Calculated properties

DFT-r2SCAN gives ScZn2Si (P4/mmm) a mean interband ε2 from 800 to 2500 nm of 19. DFT-r2SCAN predicts that Ni3Pt4Al (I4/mmm) has a site moments (Pt) of 0.24 μB.